We ran r2SCAN on Ga2InAuBa in Imm2 and found that its ΔH_f is -0.58 eV atom⁻¹. When Sr4PdAg in C2/c is calculated with r2SCAN, the ΔH_f is -0.30 eV atom⁻¹. We ran r2SCAN+rVV10 on MnBi4S7 in C2/m and found that its ΔH_f is -0.56 eV atom⁻¹. We ran r2SCAN+rVV10 on ThRb2Cl6 in P21/c and found that its ΔH_f is -2.48 eV atom⁻¹. When Zr3Sb5 in P-4n2 is calculated with r2SCAN, the ΔH_f is -0.65 eV atom⁻¹. We ran r2SCAN on PrNiIn in P-62m and found that its ΔH_f is -0.48 eV atom⁻¹. We ran r2SCAN+U on SnCeLiCl6 in P-31c and found that its ΔH_f is -1.99 eV atom⁻¹. We ran r2SCAN+U on V3Rb2CsF12 in P-1 and found that its ΔH_f is -3.19 eV atom⁻¹. We ran r2SCAN on GaAuMg4 in P4/mmm and found that its ΔH_f is -0.27 eV atom⁻¹. We ran r2SCAN+rVV10 on RuRbHCl6 in P-1 and found that its ΔH_f is -1.11 eV atom⁻¹. When SrCaSi in P-62m is calculated with r2SCAN, the ΔH_f is -0.51 eV atom⁻¹. We ran r2SCAN on InAu3Ag2 in Cmmm and found that its ΔH_f is -0.11 eV atom⁻¹. When Cs6ZnBr8 in R-3 is calculated with r2SCAN+rVV10, the ΔH_f is -1.79 eV atom⁻¹. When Zn3Au4Sc in P4/mmm is calculated with r2SCAN, the ΔH_f is -0.41 eV atom⁻¹. When La4As2PS in P2/m is calculated with r2SCAN+rVV10, the ΔH_f is -2.02 eV atom⁻¹. We ran r2SCAN on YZr5N4 in C2/m and found that its ΔH_f is -1.54 eV atom⁻¹. We ran r2SCAN on ZnPdYLa in Amm2 and found that its ΔH_f is -0.57 eV atom⁻¹. We ran r2SCAN+rVV10 on Na2CsTe2 in P21/m and found that its ΔH_f is -1.05 eV atom⁻¹. We ran r2SCAN on InMoSc2C in P4/mmm and found that its ΔH_f is -0.50 eV atom⁻¹. We ran r2SCAN on Sr2SiN2 in Cmce and found that its ΔH_f is -1.02 eV atom⁻¹. When Rb3U3ZrS8 in R-3m is calculated with r2SCAN+rVV10, the ΔH_f is -1.78 eV atom⁻¹. We ran r2SCAN on Cr2MnZnN in Amm2 and found that its ΔH_f is -0.34 eV atom⁻¹. We ran r2SCAN on ZnRhNi2 in Cmmm and found that its ΔH_f is -0.12 eV atom⁻¹. We ran r2SCAN on Mg3Ir2Ga7 in C2/c and found that its ΔH_f is -0.40 eV atom⁻¹.